DFT results

[r2SCAN+rVV10] Y6BiAs2Se3 (C2/m) (remark: metallic, and in good metals electrons carry most of the heat): bulk over shear modulus = 1.59, longitudinal sound speed = 4.81 km/s, transverse sound speed = 2.81 km/s, mean sound speed = 3.12 km/s, Debye temperature = 317 K, minimum lattice thermal conductivity = 0.68 W/(m K)